* Zn2Sn2Se3Te in No. 8: DFT (PBEsol) (remark: doubtful: the gap is so narrow that the bands may be inverted) hole effective mass mh* harmonically averaged over directions 0.218 m_0
* BeAg2SnS4 in No. 82: DFT (PBEsol) hole effective mass mh* harmonically averaged over directions 0.466 m_0, Hill-averaged shear modulus GH 21.53 GPa, polycrystalline Young's modulus (Hill) 58.64 GPa, c11 92.48 GPa, c12 63.75 GPa
* Ag3C3N3Te2S in Cm: DFT-LDA hole effective mass mh* harmonically averaged over directions 0.430 m_0, mixing enthalpy with respect to R3m AgCNS and R3m AgCNTe 3.362 meV per atom
* YNbO4 in No. 13: r2SCAN+D3(BJ) hole effective mass mh* harmonically averaged over directions 1.778 m_0, largest normal-mode wavenumber at the simulation cell's Brillouin-zone center 808.9 1/cm
* Li4CuBr5 in No. 160: DFT (PBEsol) hole effective mass mh* harmonically averaged over directions 0.979 m_0, Hill-averaged shear modulus GH 7.20 GPa, polycrystalline Young's modulus (Hill) 19.74 GPa, c11 39.48 GPa, c12 21.62 GPa
* Ca3Cd2Cu2As4 in P-3m1: HLE17 hole effective mass mh* harmonically averaged over directions 0.135 m_0
* Li4SrSb2 in No. 166: DFT (r2SCAN) hole effective mass mh* harmonically averaged over directions 0.323 m_0
* KIrS2 in P3m1: DFT (PBEsol) hole effective mass mh* harmonically averaged over directions 0.962 m_0
* Na4HgSb2 in R-3m: DFT (r2SCAN) hole effective mass mh* harmonically averaged over directions 0.576 m_0
* ordered GaP0.8Sb0.2 in No. 44: rev-vdW-DF2 hole effective mass mh* harmonically averaged over directions 0.274 m_0
* Na2Li2HfO4 in No. 12: DFT-LDA (remark: doubtful) hole effective mass mh* harmonically averaged over directions 1.305 m_0
* Sn4S6TeSe in P3m1: rVV10 (remark: doubtful) hole effective mass mh* harmonically averaged over directions 0.586 m_0